Computed values

Q: What does PBEsol give for orthorhombic ScZr4Ga (space group Cmmm, orthorhombic)?
A: The Debye characteristic temperature from elastic data is 218.7 K.

Q: What does WC give for hexagonal Hf4AsC2S (space group P-6m2, hexagonal)?
A: The density of states within about 0.2 eV of the Fermi energy is 0.332 states/eV per atom.

Q: What does PBEsol give for orthorhombic Rb3AuBr2 (space group Immm, orthorhombic) (remark: doubtful)?
A: The electron effective mass is 0.63 m_0.

Q: What does vdW-DF3-opt2 give for cubic BaSi2 (under uniaxial strain of +1% in the [001] direction)?
A: The lowest q = 0 optical phonon frequency ν_opt (minus sign if imaginary) is 55.90 cm⁻¹.